Calculated properties

crystal  case  functional  remark  result
clean W(110) surface  reaction nPrCOOH → C4H7O2* + H* (by C-H scission; nPrCOOH = butanoic acid), 1.13 nm² cell  rev-vdW-DF2//r2SCAN+rVV10  not checked against measurements  reaction energy (from the separated reactants to the adsorbed products, with the surface annealed) -2.02 eV
the reaction CHCHC(O)CHCHC* → CCHCHC(O)CHC* + H* on Mo(110)  -  optB88-vdW//rev-vdW-DF2  not checked against measurements  reaction energy (each species adsorbed separately) -0.21 eV
amorphous Si3N4 with 4.3 NH2 and 4.3 NH per nm²  reaction Ta(NtBu)(NMe2)3 → TaC10H27N4* (in which the surface's N-Si bond parts; Ta(NtBu)(NMe2)3 = (tert-butylimido)tris(dimethylamido)tantalum), 1.16 nm² cell  optB88-vdW//r2SCAN+rVV10  not checked against measurements; its edge-sharing tetrahedra may be unusually reactive; one patch of a glass that a learned potential made; other bonds change too; the slab has a lower form  reaction energy (from the separated reactants to the adsorbed products) -1.77 eV
the reaction CH3OH* → CH3* + OH* on Al-terminated γ-TiAl(110)  -  RPBE//rev-vdW-DF2  not checked against measurements  reaction energy (each species adsorbed separately) -1.06 eV